DFT results

[LDA] Sc3Rh2Pt (space group P4/mmm, #123), -3% biaxial strain parallel to (001), zero out-of-plane strain: calculated band gap = 0.00 eV
[HSE06] Ti4CdAu (space group Pmmn) (remark: doubtful: it relaxed to a cell whose proportions differ from the given one's by over 8%): calculated band gap = 0.00 eV
[HSE06] Cd5Be3S7Te (space group Cm, #8), -2% strain applied along the [010] axis: calculated band gap = 2.23 eV
[HSEsol] Cu3AsS4 (space group Pc): calculated band gap = 0.00 eV [experimental value: Cu3AsS4 (phase not stated): band gap 1.24 eV (298 K)]
[HSE06+D3(BJ)] HgGaBr4 (space group P-1): calculated band gap = 3.35 eV
[HSE06] Zr3GaC (space group Pm-3m, #221): calculated band gap = 0.00 eV
[HSE12] Cr2PdCu (space group P4/mmm) (remark: doubtful: it relaxed to a cell whose proportions differ from the given one's by over 8%): calculated band gap = 0.00 eV
[r2SCAN] Al2B6N5P3 (space group P3m1, #156): calculated band gap = 0.47 eV
[PBE0-1/3] HgCdSeTe (space group P-4m2): calculated band gap = 1.57 eV
[PBEsol+DMFT] CoPd (space group R-3m, #166), under 12 GPa: calculated band gap = 0.00 eV [experimental value: Pd0.5Co0.5 (alloy) at ambient pressure: band gap 0 eV (metallic, no gap)]
[PBEsol] Cd2Hg4Se3Te3 (space group P3m1): calculated band gap = 0.00 eV
[v2-sregTM] Ta4Fe3 (space group P6/mmm, #191): calculated band gap = 0.00 eV